Compound & Symmetry & System & Theory & Remark & Result \\
\hline
VCr$_{3}$B$_{2}$ & Fmm2 & -0.8% [001] uniaxial strain & LDA & - & density of states within about 0.2 eV of the Fermi level 0.812 states/eV per atom; energy relative to the unstrained cell 0.841 meV/atom; uniaxial stress, positive in tension -3.763 GPa \\
SnPbInI$_{7}$ & Cm & - & LDA & - & volume 35.6 Å³/atom \\
ZrPt$_{2}$SSe$_{5}$ & P3m1 & - & rVV10 & without LO-TO splitting & highest zone-center phonon frequency 292 cm-1 \\
Nb$_{3}$C$_{2}$ & R3m & - & HSE06 & - & calculated band gap 0.00 eV \\